Computed values

Compound & Symmetry & Case & Theory & Remark & Result \\
\hline
Ga impurity in the Σ17 (410)/[001] symmetrical tilt grain boundary of fcc Cu & - & solute concentration at the boundary of 1 atom/0.79 nm² & RPBE & only its sign in r2SCAN was checked against measurements & Rice-Wang change in cleavage work per impurity atom (negative when embrittling), impurity left in place on cleavage -0.21 eV \\
zinc-blende GaP & F-43m & Cd on Ga's site next to interstitial H, charge 0 & r2SCAN & such values missed their lab check, which had only other elements; one k-point can split like atoms by about 0.3 eV & initial-state P 2p BE shift vs. pristine bulk (one atom, 2.4 Å from defect center) 0.41 eV; initial-state P 2p BE shift vs. the perfect crystal (avg. of 3 atoms, 2.7 Å from defect center) -0.33 eV; initial-state Ga 2p BE shift vs. the perfect crystal (avg. of 3 atoms, 3.7 Å from defect center) 0.07 eV; initial-state Ga 2p BE shift vs. the perfect crystal (avg. of 5 atoms, 3.9 Å from defect center) -0.08 eV; initial-state Ga 2p BE shift vs. the perfect crystal (avg. of 3 atoms, 4.2 Å from defect center) -0.07 eV \\
H-terminated InN(0001)-(2×2) with N adatoms & - & reaction Zn(C2H5)2(g) + H* → ZnC2H5* + C2H6(g) (exchange with a surface group; the molecule's C atom bonds to the surface group's H atom, and the rest of the molecule stays on the surface) at a surface N adatom, surface supercell of 1.30 nm² & r²SCAN+rVV10 & not checked against measurements & precursor-state adsorption energy before reaction (negative = bound) -0.97 eV; reaction energy with both reactants and products at infinite separation -0.98 eV; reaction energy ΔE, separated reactants → adsorbed products (before desorption) -1.34 eV; desorption energy of the gaseous product 0.35 eV \\
ferroelectric orthorhombic hafnium(IV) oxide & - & N–Si complex (N_O–Si_Hf), charge 0, spin 1/2, on the O site with 3 Hf at a mean 2.10 Å, about C1 symmetry, nucleus: Hf with 6 O at 2.10 to 2.22 Å and 1 N at 2.24 Å, 2.24 Å from the atom with the most spin & DD-PBE0 on HSE06 geometries & this charge is never the stable one; the electron may be partly the host's own; the isotropic part lacks core polarization & isotropic hyperfine coupling constant of ¹⁷⁷Hf -20.7 MHz; ¹⁷⁷Hf dipolar HFC A_dip (A∥ = A_iso + 2A_dip) -0.64 MHz \\
sapphire (aluminum(III) oxide) & - & Mg–Y complex (Mg_Al–Y_Al), charge +2, spin 3/2, about C1 symmetry, nucleus: O with 3 Al at 1.90 to 1.95 Å, 1 O at 2.18 Å and 1 Mg at 2.41 Å, 2.79 Å from the atom with the most spin & HSE06 & - & ¹⁷O principal hyperfine coupling constant (smallest in magnitude) 13.5 MHz; intermediate-magnitude principal value of the ¹⁷O hyperfine tensor 14.9 MHz; largest-magnitude principal value of the ¹⁷O hyperfine tensor -85.8 MHz; core-polarization contribution to the ¹⁷O isotropic hyperfine coupling constant 28.5 MHz \\
reactant complex of the gas-phase abstraction Pt(CH3)2(cod) + O → Pt(cyclo[CH2CH2CHCHCH2CHCHCH])(CH3)2 + OH & - & triplet; cod: 1,5-cyclooctadiene & r²SCAN-D4//ωB97X-D3(BJ) & not checked against measurements & relative enthalpy at 298 K (vs. separated reactants) -108.6 kJ mol⁻¹ \\
reaction MoH2Cp2* + H* → MoHCp2* + H2* on Mo(321) precovered with 10.8 H per nm² & - & A = 1.67 nm² & RPBE//rev-vdW-DF2 & an adsorbate's ring lies on the surface, and has nearly left its metal; the barrier may be too high, as the path starts above the reactants' lowest state & E_act vs. separately adsorbed reactants 2.22 eV \\
amorphous In-Zn oxide (In:Zn = 1:1) & - & Zn atom (bonded to 4 O; 3.88 Å from the defect) at an O vacancy holding two H (charge 0; as two H on metals; the missing O was bonded to 3 In and 1 Zn; nearest metals Zn at 1.9 Å, In at 2.1 Å, In at 2.2 Å, In at 2.8 Å and In at 3.0 Å) & r2SCAN & such values missed their lab check; a learned potential made the glass & nuclear quadrupole coupling constant C_Q of ⁶⁷Zn 12.6 MHz; η (EFG) 0.89 \\
reaction of HfH₃Cl with H₂ to form HfH₄ and HCl in the gas phase & - & - & CCSD(T)//ωB97X-D3(BJ) & the same calculation in ωB97M-V missed its lab check on transition metals' reaction enthalpies & enthalpy change from reactants to products at 298 K 216.1 kJ mol⁻¹ \\
slab of Ge(111) whose top-layer atoms are each capped with one F & - & etch step H(g) → H (on the site's neighbour Ge), with the surface's Ge-Ge parted (the first reaction of H• near the Ge-Ge back bond of (*Ge)3GeF), in-plane cell area of 1.25 nm² & r²SCAN+rVV10 & not checked against measurements; a state is metallic, and so sensitive to the k-mesh; a structure isn't fully relaxed & reaction energy from separated reactants to product -0.97 eV \\
Al₂O₃ on (0001) GaN & - & Ga atom (bonded to 3 N at 1.85 to 1.87 Å; 2.4 Å from the defect's centre; 1.8 Å into the GaN from the interface at the N face (000-1) of GaN) at an N vacancy (charge +3; 0.9 Å into the GaN from the interface at the N face (000-1) of GaN) in a stack & HSE06 ΔSCF & atoms' shifts narrowly missed their lab check; one small model of the interface; the glass has partly ordered & Ga 2p core-level shift relative to the mean binding energy inside defect-free GaN 2.12 eV \\
hexagonal 2H-MoSe₂ (P63/mmc) with Se sites 2.08% occupied by S (6.7×10²⁰ dopants/cm³) & - & non-SOC calculation, bulk layered phase, ordered array of charge-neutral dopants, undoped lattice constants from r2SCAN+rVV10 & r²SCAN on r²SCAN+rVV10 geometries & not checked against measurements & number of free charge carriers in the host bands per impurity atom 0.00 \\
the aqueous reaction H2O + Si(SiH3)3(NHSiH3) → SiH3(NH2) + Si(OH)(SiH3)3 & - & undissociated molecules at 1 mol/L in pure water, no explicit solvent & r²SCAN-D4/SMD//B3LYP-D4 & checked against only a few measurements & Gibbs free energy of reaction at 25 °C -29.3 kJ mol⁻¹ \\
Cu(iPr-amd) adsorbed on Al-terminated θ-CuAl2(001) precovered with 1.1 iPr-amd per nm² & - & 1.83 nm² cell, iPr-amd: N,N'-diisopropylacetamidinate & optB88-vdW//rev-vdW-DF2 & the same calculation in rev-vdW-DF2 missed its lab check on clean surfaces & binding energy to the surface (negative if bound) -4.67 eV; ΔΔE_ads vs. clean surface (positive = weaker binding) -0.24 eV \\
alpha-quartz silicon(IV) oxide & - & Ge–S complex (Ge_Si–S_O), charge -1, spin 1/2, about C1 symmetry, nucleus: O with 1 Si at 1.59 Å and 1 Ge at 1.81 Å, 1.81 Å from the atom with the most spin & HSE06 & a lower, rearranged state exists & a_iso(¹⁷O) -36.2 MHz; A_dip(¹⁷O) (A∥ = A_iso + 2A_dip) -4.79 MHz; ¹⁷O nuclear quadrupole coupling e²Qq/h -5.62 MHz; quadrupole asymmetry parameter 0.35; site spin magnetisation (Voronoi-cell integration) 0.029 electrons; l = 0 projected spin population in the atom's PAW sphere 0.004 electrons \\
interstitial carbon near the interface of nitridated SiO₂ on 4H-polytype SiC(11-20) & - & 0.9 Å into the 4H-SiC from interface 2, bonded to 1 O at charge +2, bonded to 1 N + 3 Si at charge -2 & r2SCAN & one site in one model; shallow levels aren't counted & favored charge state with the Fermi energy at the 4H-SiC VBM 1 e; thermodynamically stable charge state with the Fermi level at the 4H-SiC CBM -1 e \\